{"formula": "amorphous InGaZnO_x (In/Ga/Zn molar ratio 5/1/6)", "case": "O atom (bonded to 1 In and 3 Zn; to 1 In and 2 Zn without the defect; 2.89 Å from the defect) at an O vacancy (charge +2; the missing O was bonded to 2 In and 2 Zn; nearest metals Zn at 2.1 Å, In at 2.2 Å, In at 2.3 Å, Zn at 2.4 Å and Zn at 3.2 Å)", "xc": "r2SCAN meta-GGA", "remark": "not checked against measurements; a learned potential made the glass; without the cell's charged background, about 0.2 eV higher per unit of positive charge; with the core hole its sign may differ", "O 1s binding energy shift without final-state effects, relative to the O average in the defect-free film [eV]": 0.07, "change in the atom's initial-state O 1s binding energy on introducing the defect [eV]": 0.48}
{"formula": "amorphous Ga-Zn mixed oxide with a molar Ga-to-Zn ratio of 1:2", "case": "O atom (bonded to 1 Ga and 2 Zn; 3.79 Å from the defect) at an O vacancy holding two H (charge 0; as two H on metals; the missing O was bonded to 2 Ga and 1 Zn; nearest metals Zn at 1.7 Å, Ga at 2.3 Å, Ga at 2.3 Å, Zn at 3.4 Å and Ga at 3.4 Å)", "xc": "r2SCAN meta-GGA", "remark": "not checked against measurements; a learned potential made the glass; with the core hole its sign may differ", "O 1s binding energy shift without final-state effects, relative to the O average in the defect-free film [eV]": -0.05, "change in the atom's initial-state O 1s binding energy on introducing the defect [eV]": 0.20}
{"formula": "amorphous In-Zn mixed oxide with a molar In-to-Zn ratio of 1:5", "case": "O atom (bonded to 1 In and 2 Zn; to 1 In and 3 Zn without the defect; 1.73 Å from the defect) at interstitial H (charge +1; as a hydroxyl; nearest metals Zn at 2.2 Å, Zn at 2.4 Å, Zn at 2.6 Å, Zn at 2.7 Å and In at 2.8 Å)", "xc": "r2SCAN meta-GGA", "remark": "not checked against measurements; a learned potential made the glass; without the cell's charged background, about 0.2 eV higher per unit of positive charge; with the core hole its sign may differ", "O 1s binding energy shift without final-state effects, relative to the O average in the defect-free film [eV]": -0.39, "change in the atom's initial-state O 1s binding energy on introducing the defect [eV]": -0.21}
{"formula": "amorphous Ga-Zn mixed oxide with a molar Ga-to-Zn ratio of 1:1", "case": "O atom (bonded to 2 Ga and 1 Zn; 2.91 Å from the defect) at an O vacancy holding two H (charge 0; as two H on metals; the missing O was bonded to 1 Ga and 2 Zn; nearest metals Ga at 1.8 Å, Zn at 2.0 Å, Zn at 2.1 Å, Zn at 2.8 Å and Zn at 3.7 Å)", "xc": "r2SCAN meta-GGA", "remark": "not checked against measurements; a learned potential made the glass; with the core hole its sign may differ", "O 1s binding energy shift without final-state effects, relative to the O average in the defect-free film [eV]": -0.34, "change in the atom's initial-state O 1s binding energy on introducing the defect [eV]": 0.23}
{"formula": "amorphous InGaZnO_x (In/Ga/Zn molar ratio 4/1/1)", "case": "O atom (bonded to 4 In; to 3 In without the defect; 2.44 Å from the defect) at an O vacancy with one H 2.5 Å away (charge -1; as H on metal; the missing O was bonded to 4 In; the metals nearest to the vacant site are In at 1.9 Å, In at 2.0 Å, In at 2.0 Å, In at 2.4 Å and In at 3.7 Å)", "xc": "r2SCAN meta-GGA", "remark": "not checked against measurements; a learned potential made the glass; the structure isn't a minimum in HSE06; it may ionize in a larger cell; metals trap two of the electrons, and in HSE06 such forms are almost never as stable as charge +1; includes a lasting rearrangement of the glass; without the cell's charged background, about 0.2 eV higher per unit of positive charge; with the core hole its sign may differ", "O 1s binding energy shift without final-state effects, relative to the O average in the defect-free film [eV]": 0.00, "change in the atom's initial-state O 1s binding energy on introducing the defect [eV]": -0.08}
{"formula": "amorphous InGaZnO_x (In/Ga/Zn molar ratio 2/1/3)", "case": "O atom (of a hydroxyl; neighbours Ga at 2.00 Å (which has 5 O), Zn at 2.04 Å (4 O), In at 2.35 Å (6 O); H at 0.974 Å; 0.97 Å from the defect) at interstitial H (charge +1; as a hydroxyl; nearest metals Ga at 2.4 Å, In at 2.5 Å, Zn at 2.6 Å, Zn at 2.7 Å and In at 3.2 Å)", "xc": "r2SCAN meta-GGA", "remark": "not checked against measurements; a learned potential made the glass; includes a lasting rearrangement of the glass; without the cell's charged background, about 0.2 eV higher per unit of positive charge; with the core hole its sign may differ", "O 1s binding energy shift without final-state effects, relative to the O average in the defect-free film [eV]": 0.87, "change in the atom's initial-state O 1s binding energy on introducing the defect [eV]": 1.06}
{"formula": "amorphous In-Ga mixed oxide with a molar In-to-Ga ratio of 2:1", "case": "O atom (bonded to 2 In and 1 Ga; 3.58 Å from the defect) at an O vacancy (charge 0; the missing O was bonded to 1 In and 2 Ga; nearest metals In at 1.8 Å, Ga at 1.8 Å, Ga at 2.7 Å, Ga at 3.0 Å and In at 3.6 Å)", "xc": "r2SCAN meta-GGA", "remark": "not checked against measurements; a learned potential made the glass; the structure isn't a minimum in HSE06; it may ionize in a larger cell; with the core hole its sign may differ", "O 1s binding energy shift without final-state effects, relative to the O average in the defect-free film [eV]": -0.30, "change in the atom's initial-state O 1s binding energy on introducing the defect [eV]": -0.05}
{"formula": "amorphous InGaZnO_x (In/Ga/Zn molar ratio 1/1/2)", "case": "O atom (bonded to 1 In, 1 Ga and 2 Zn; 2.74 Å from the defect) at an O vacancy holding one H (charge -1; as H on metal; the missing O was bonded to 2 In and 2 Zn; nearest metals Zn at 1.7 Å, Zn at 2.0 Å, In at 2.1 Å, In at 2.1 Å and In at 3.1 Å)", "xc": "r2SCAN meta-GGA", "remark": "not checked against measurements; a learned potential made the glass; it may ionize in a larger cell; metals trap two of the electrons, and in HSE06 such forms are almost never as stable as charge +1; without the cell's charged background, about 0.2 eV higher per unit of positive charge; with the core hole its sign may differ", "O 1s binding energy shift without final-state effects, relative to the O average in the defect-free film [eV]": 0.03, "change in the atom's initial-state O 1s binding energy on introducing the defect [eV]": 0.01}
{"formula": "amorphous In-Ga mixed oxide with a molar In-to-Ga ratio of 1:5", "case": "O atom (neighbours Ga at 1.80 Å (which has 4 O), Ga at 1.92 Å (5 O), In at 2.10 Å (5 O); 2.4 Å from the defect) at an O vacancy holding one H (charge -1; as H on metal; the missing O was bonded to 1 In and 2 Ga; nearest metals Ga at 1.6 Å, In at 1.7 Å, Ga at 2.2 Å, Ga at 3.3 Å and In at 3.4 Å)", "xc": "r2SCAN meta-GGA", "remark": "not checked against measurements; a learned potential made the glass; metals trap two of the electrons, and in HSE06 such forms are almost never as stable as charge +1; includes a lasting rearrangement of the glass; without the cell's charged background, about 0.2 eV higher per unit of positive charge; with the core hole its sign may differ", "O 1s binding energy shift without final-state effects, relative to the O average in the defect-free film [eV]": -0.50, "change in the atom's initial-state O 1s binding energy on introducing the defect [eV]": -1.06}
{"formula": "a-InGaZnO₄ (cooling rate 3 K/ps)", "case": "O atom (bonded to 2 In, 1 Ga and 1 Zn; 2.73 Å from the defect) at interstitial H (charge +1; as a hydroxyl; nearest metals Zn at 2.3 Å, Zn at 2.4 Å, Zn at 2.5 Å, Ga at 2.6 Å and In at 2.9 Å)", "xc": "r2SCAN meta-GGA", "remark": "not checked against measurements; a learned potential made the glass; includes a lasting rearrangement of the glass; without the cell's charged background, about 0.2 eV higher per unit of positive charge; with the core hole its sign may differ", "O 1s binding energy shift without final-state effects, relative to the O average in the defect-free film [eV]": -0.43, "change in the atom's initial-state O 1s binding energy on introducing the defect [eV]": 0.14}
{"formula": "amorphous Ga-Zn oxide (Ga:Zn = 5:1)", "case": "O atom (neighbours Ga at 1.89 Å (which has 4 O), Ga at 1.90 Å (4 O), Ga at 2.02 Å (5 O), Ga at 2.05 Å (5 O); 3.69 Å from the defect) at an O vacancy (charge +2; the missing O was bonded to 3 Ga; nearest metals Ga at 1.8 Å, Ga at 1.9 Å, Ga at 2.6 Å, Ga at 3.2 Å and Ga at 3.3 Å)", "xc": "r2SCAN meta-GGA", "remark": "not checked against measurements; a learned potential made the glass; includes a lasting rearrangement of the glass; without the cell's charged background, about 0.2 eV higher per unit of positive charge; with the core hole its sign may differ", "O 1s binding energy shift without final-state effects, relative to the O average in the defect-free film [eV]": 0.98, "change in the atom's initial-state O 1s binding energy on introducing the defect [eV]": 0.78}
{"formula": "amorphous Ga-Zn mixed oxide with a molar Ga-to-Zn ratio of 2:1", "case": "O atom (bonded to 2 Ga and 1 Zn; 2.85 Å from the defect) at an O vacancy holding one H (charge +1; as H on metal; the missing O was bonded to 3 Ga; nearest metals Ga at 1.7 Å, Ga at 2.1 Å, Ga at 3.0 Å, Ga at 3.0 Å and Zn at 3.1 Å)", "xc": "r2SCAN meta-GGA", "remark": "not checked against measurements; a learned potential made the glass; without the cell's charged background, about 0.2 eV higher per unit of positive charge; with the core hole its sign may differ", "O 1s binding energy shift without final-state effects, relative to the O average in the defect-free film [eV]": 0.09, "change in the atom's initial-state O 1s binding energy on introducing the defect [eV]": 0.05}
{"formula": "amorphous InGaZnO_x (In/Ga/Zn molar ratio 1/4/1)", "case": "O atom (bonded to 2 Ga and 1 Zn; 3.37 Å from the defect) at interstitial H (charge +1; as a hydroxyl; nearest metals Ga at 2.4 Å, Zn at 2.5 Å, In at 2.6 Å, In at 2.8 Å and Zn at 3.4 Å)", "xc": "r2SCAN meta-GGA", "remark": "not checked against measurements; a learned potential made the glass; without the cell's charged background, about 0.2 eV higher per unit of positive charge; with the core hole its sign may differ", "O 1s binding energy shift without final-state effects, relative to the O average in the defect-free film [eV]": 0.20, "change in the atom's initial-state O 1s binding energy on introducing the defect [eV]": 0.11}